Crystal & Space group & Case & Method & Remark & Result \\
\hline
tetragonal FrLiHgSe2 & I-4m2 & (100) surface, thickness t = 8.8 Å & PBEsol & - & electron affinity (EA) 3.56 eV \\
rhombohedral Cu3NiTe3Se & R3m & - & LDA & doubtful: it includes the strain energy of another functional's geometry & formation enthalpy 0.01 eV atom⁻¹ \\
monoclinic H2V2O5 & C2/m & (100) surface, thickness t = 6.0 Å & r²SCAN+D3(BJ) & - & largest local spin magnetic moment μ_spin 0.847 Bohr magnetons \\
rhombohedral Na3MoO3F3 & R3 & neutral vacant Na site (site 3 of 3), 30-atom host supercell, chemical potentials taken from the elemental phases & r2SCAN & - & ΔE_f 5.98 eV \\